With MS2, we obtain for YScInN3 (I4mm) a calculated band gap Eg of 0.98 eV.

With HLE16, we obtain for Cd3MgO4 (P-43m, cubic) (+1.5% uniaxial deformation along [110]) a calculated minimum vertical band gap of 2.162 eV.

Calculations on Sn2Ag3Au3 (P-6m2, hexagonal) with SevenNet-l3i5 (machine-learned potential) yield a C44 of 11.08 GPa and a ν (Hill average) of 0.462.

Calculations on Hg2Zr3Hf (P4mm, tetragonal) with HISS (remark: without LO-TO splitting) yield an ω_max(Γ) of 221 cm^-1.

With mBEEF, we obtain for SnCu2BeTe4 (I-42m, tetragonal) a calculated band gap Eg of 0.00 eV.

With DFT-PBEsol, we obtain for CuRhIrTi (F-43m, cubic) (remark: without LO-TO splitting) an ω_max(Γ) of 220 cm^-1.

Calculations on CaScZn4 (Pmmm) (+2% biaxial strain in the (001) plane) with DFT-HSE06 yield an average volume per atom of 20.0 Å³ per atom.

With DFT (LDA), we obtain for AlLaTe2 (Pm, monoclinic) (-1.2% uniaxial deformation along [001]) an energy relative to the unstrained structure of 1.341 meV/atom and a σ (uniaxial, tension positive) of -1.291 GPa.

Calculations on GaAlTe3 (P2_1/m, monoclinic) with r2SCAN+D3(BJ) yield a lowest optical phonon frequency at Γ (imaginary shown as negative) of 17.20 cm^-1.

Calculations on IrTiSi2 (Pmn2_1, orthorhombic) with r2SCAN-L yield a calculated band gap Eg of 0.00 eV.

With DFT-PBEsol, we obtain for BeMg3Se4 (P-43m, cubic) a hole eff. mass (directional harmonic avg.) of 0.514 m_e, a G_Hill of 20.12 GPa, a Young's modulus E in the Hill approximation of 53.75 GPa, a maximum phonon frequency at Γ (simulation cell) of 442.3 cm^-1, a formation energy referenced to the F-43m phases of MgSe and BeSe of 42.69 meV/atom and a ν (Hill average) of 0.336.

Calculations on InSH (P-6m2) (on the lattice of LaSH) with DFT (LDA) yield a calculated band gap Eg of 0.00 eV.